Formula & Symmetry & Theory & Result \\
\hline
platinum vanadium oxide (PtVO$_4$) & I4$_1$md, no. 109 & r2SCAN & formation enthalpy -1.65 eV/atom \\
barium hafnium titanium oxide (Ba$_2$HfTiO$_6$) & Fm$\bar{3}$m, no. 225 & r2SCAN & D$_{calc}$ 7.29 g cm⁻³; decomposition energy (negative if stable) 5 meV atom⁻¹; energy of cohesion 6.74 eV/atom \\